pyrite-type PdN2 (Pa-3) was studied in HISS, where its calculated widest gap near the Fermi level equals 1.893 eV and its calculated gap between filled and empty levels equals 1.893 eV.
A neutral vacancy on the Tl sublattice (V_Tl) (6-fold site) in Tl5Se2I (I4/mcm) (periodic cell with 32 atoms) was studied in hybrid DFT (HSE06), where its calculated widest gap near the Fermi level equals 1.148 eV and its calculated gap between filled and empty levels equals 0.000 eV.
Cs2BiCl5 (I4mm) was studied in DFT-PBEsol, where its calculated widest gap near the Fermi level equals 3.234 eV and its calculated gap between filled and empty levels equals 3.234 eV.
Within hybrid DFT (HSE06), a neutral vacancy on the Se sublattice (V_Se) (site 1 of 2) in Cu2ZnSiSe3Te (Cm) (periodic cell with 32 atoms) is found to have a calculated widest gap near the Fermi level of 1.343 eV and a calculated gap between filled and empty levels of 1.343 eV.